Simulation summary

At the ωB97X-D3(BJ) level, the reactant complex of the gas-phase reaction Si(CH3)3(NHSi(CH3)3) + Si(O)(OSiH3)3 → Si(CH2)(CH3)2(NHSi(CH3)3) + Si(OH)(OSiH3)3 (doublet; second reactant: a molecular model of a non-bridging oxygen, which is an Si-O radical; surface modeled: silica) shows an entropy relative to the separated reactants at 298 K and 1 bar of -225.8 J/(mol K), a r_N–O (extra reactant–reactant bond) of 2.16 angstrom, a Mayer bond index of the additional N–O bond joining the two reactants of 0.34, a Hirshfeld partial charge summed over the first reactant's atoms of 0.34 e and an excess of spin-up over spin-down electrons on the first reactant's atoms of 0.54. According to ωB97X-D3(BJ), the pre-reactive complex for the protonolysis reaction TiCl4 + CH3OH → Ti(CH3O)Cl3 + HCl in the gas phase (spin singlet) has an entropy relative to the separated reactants at 298 K and 1 bar of -142.0 J/(mol K) and a Hirshfeld partial charge summed over the first reactant's atoms of -0.21 e. According to ωB97X-D3(BJ), the post-reaction complex of the ligand exchange AlH(CH3)2 + SiH2Cl2 → AlH(CH3)Cl + SiH2ClCH3 in the gas phase (spin singlet) has an entropy relative to the separated reactants at 298 K and 1 bar of -162.2 J/(mol K), a r_Al–Cl (extra reactant–reactant bond) of 2.49 angstrom, a Mayer bond index of the additional Al–Cl bond joining the two reactants of 0.37 and a Hirshfeld partial charge summed over the first reactant's atoms of 0.00 e. At the ωB97X-D3(BJ) level, the reactant complex of the gas-phase addition Ta((CH3)3CN)(N(CH3)2)3 + CH3OH → Ta((CH3)3CNH)(N(CH3)2)3(CH3O) (spin singlet) shows an entropy relative to the separated reactants at 298 K and 1 bar of -144.2 J/(mol K) and a Hirshfeld partial charge summed over the first reactant's atoms of 0.06 e. At the ωB97X-D3(BJ) level, an intermediate of the gas-phase ligand exchange Rh(C2H4)2Cp + AlCl3 → Rh(C2H4)2Cl + AlCpCl2 (singlet, both breaking and forming bonds present) shows an entropy relative to the separated reactants at 298 K and 1 bar of -181.6 J/(mol K) and a Hirshfeld partial charge summed over the first reactant's atoms of 0.24 e. At the ωB97X-D3(BJ) level, an intermediate of the gas-phase ligand exchange GaF3 + Al(CH3)2Cl → GaClF2 + Al(CH3)2F (singlet, with both the old and the new bonds) shows an entropy relative to the separated reactants at 298 K and 1 bar of -168.6 J/(mol K) and a Hirshfeld partial charge summed over the first reactant's atoms of -0.12 e. According to ωB97X-D3(BJ), the pre-reactive complex for the protonolysis reaction MoOF4 + HCOOH → MoO(HCOO)F3 + HF in the gas phase (spin singlet) has an entropy relative to the separated reactants at 298 K and 1 bar of -158.1 J/(mol K) and a Hirshfeld partial charge summed over the first reactant's atoms of -0.12 e. According to ωB97X-D3(BJ), an intermediate in the gas-phase ligand-exchange reaction IrF6 + SiH2I2 → IrF5I + SiH2FI (quartet, whose only reacting bonds are the old Ir-F and the new Si-F) has an entropy relative to the separated reactants at 298 K and 1 bar of -126.3 J/(mol K), a Hirshfeld partial charge summed over the first reactant's atoms of -0.30 e and an excess of spin-up over spin-down electrons on the first reactant's atoms of 2.00.